Simulation summary

We ran ωB97X-D3(BJ) on gaseous MoF(NH2) (name: amidofluoromolybdenum) and found that its Hirshfeld charge on Mo is 0.51 e, its Hirshfeld charge on F is -0.34 e, its stockholder (Hirshfeld) charge on the amido ligand is -0.17 e, its unpaired spin population on molybdenum from Hirshfeld analysis is 3.82, its unpaired spin population on fluorine from Hirshfeld analysis is 0.10 and its Hirshfeld spin population ρs(amido) is 0.09.
We ran ωB97X-D3(BJ) on gaseous Mo(PhEt)(CO)2⁻ (doublet, anion of: dicarbonyl(ethylbenzene)molybdenum) and found that its Hirshfeld charge on Mo is 0.19 e, its Hirshfeld charge on the ethylbenzene ligand is -0.54 e, its charge per CO ligand (Hirshfeld) is -0.33 e, its unpaired spin population on molybdenum from Hirshfeld analysis is 0.50, its Hirshfeld spin population on the ethylbenzene ligand is 0.14 and its net spin population on each carbon monoxide ligand by Hirshfeld partitioning is 0.18.
When gaseous MoClBr (name: bromochloromolybdenum) is calculated with ωB97X-D3(BJ), the Hirshfeld charge on Mo is 0.48 e, the Hirshfeld charge on Cl is -0.25 e, the Hirshfeld charge on Br is -0.23 e, the unpaired spin population on molybdenum from Hirshfeld analysis is 3.75, the unpaired spin population on chlorine from Hirshfeld analysis is 0.13 and the unpaired spin population on bromine from Hirshfeld analysis is 0.12.
When gaseous MoCl3(NCMe)2⁺ (triplet, cation of: bis(acetonitrile)trichloromolybdenum) is calculated with ωB97X-D3(BJ), the Hirshfeld charge on Mo is 0.67 e, the Hirshfeld charge on each Cl atom is -0.10 e, the Hirshfeld charge on each acetonitrile ligand is 0.32 e, the unpaired spin population on molybdenum from Hirshfeld analysis is 1.56, the Hirshfeld spin density on each chlorine atom is 0.10 and the Hirshfeld spin population on each acetonitrile ligand is 0.07.
When gaseous MoF5(SMe)⁻ (doublet, anion of: pentafluoro(methanethiolato)molybdenum) is calculated with ωB97X-D3(BJ), the Hirshfeld charge on Mo is 0.81 e, the minimum Hirshfeld atomic charge q(F) is -0.35 e, the highest net charge on an individual fluorine atom from Hirshfeld population analysis is -0.29 e, the Hirshfeld charge on the methanethiolato ligand is -0.28 e, the unpaired spin population on molybdenum from Hirshfeld analysis is 0.81 and the lowest Hirshfeld spin population among the fluorine atoms is 0.03.
When gaseous Mo(MeCp)(CO)(NO) (name: carbonyl(methylcyclopentadienyl)(nitrosyl)molybdenum) is calculated with ωB97X-D3(BJ), the Hirshfeld charge on Mo is 0.43 e, the Hirshfeld partial charge of the methylcyclopentadienyl (MeCp) ligand is -0.03 e, the carbonyl ligand Hirshfeld charge q(CO) is -0.14 e and the Hirshfeld charge on the nitrosyl ligand is -0.26 e.
When gaseous MoMe(CO)2⁺ (triplet, cation of: dicarbonyl(methyl)molybdenum) is calculated with ωB97X-D3(BJ), the Hirshfeld charge on Mo is 0.79 e, the q_Hirshfeld(CH₃) is 0.01 e, the charge per CO ligand (Hirshfeld) is 0.10 e, the unpaired spin population on molybdenum from Hirshfeld analysis is 1.67, the Hirshfeld spin population on the methyl ligand is 0.09 and the net spin population on each carbon monoxide ligand by Hirshfeld partitioning is 0.12.
We ran ωB97X-D3(BJ) on gaseous MoF5(SH)⁻ (doublet, anion of: pentafluoro(sulfanyl)molybdenum) and found that its Hirshfeld charge on Mo is 0.81 e, its minimum Hirshfeld atomic charge q(F) is -0.34 e, its highest net charge on an individual fluorine atom from Hirshfeld population analysis is -0.27 e, its hydrosulphide ligand charge (Hirshfeld) is -0.28 e, its unpaired spin population on molybdenum from Hirshfeld analysis is 0.81 and its lowest Hirshfeld spin population among the fluorine atoms is -0.01.
We ran ωB97X-D3(BJ) on gaseous MoF(NH2)⁺ (quartet, cation of: amidofluoromolybdenum) and found that its Hirshfeld charge on Mo is 1.04 e, its Hirshfeld charge on F is -0.18 e, its stockholder (Hirshfeld) charge on the amido ligand is 0.14 e, its unpaired spin population on molybdenum from Hirshfeld analysis is 2.93, its unpaired spin population on fluorine from Hirshfeld analysis is 0.10 and its Hirshfeld spin population ρs(amido) is -0.02.
We ran ωB97X-D3(BJ) on gaseous MoBr2(CO)2⁺ (doublet, cation of: dibromodicarbonylmolybdenum) and found that its Hirshfeld charge on Mo is 0.58 e, its Hirshfeld charge on each Br atom is 0.05 e, its minimum Hirshfeld fragment charge of one carbonyl ligand is 0.15 e, its highest Hirshfeld charge on any carbonyl ligand is 0.17 e, its unpaired spin population on molybdenum from Hirshfeld analysis is 0.69 and its Hirshfeld spin density on each bromine atom is 0.12.
When gaseous MoF2⁺ (quartet, cation of: molybdenum difluoride) is calculated with ωB97X-D3(BJ), the Hirshfeld charge on Mo is 1.33 e, the Hirshfeld charge on each F atom is -0.17 e, the unpaired spin population on molybdenum from Hirshfeld analysis is 2.78 and the Hirshfeld spin density on each fluorine atom is 0.11.
We ran ωB97X-D3(BJ) on gaseous Mo(PhEt)(CO)2⁺ (doublet, cation of: dicarbonyl(ethylbenzene)molybdenum) and found that its Hirshfeld charge on Mo is 0.47 e, its Hirshfeld charge on the ethylbenzene ligand is 0.48 e, its charge per CO ligand (Hirshfeld) is 0.03 e, its unpaired spin population on molybdenum from Hirshfeld analysis is 0.72, its Hirshfeld spin population on the ethylbenzene ligand is 0.16 and its net spin population on each carbon monoxide ligand by Hirshfeld partitioning is 0.06.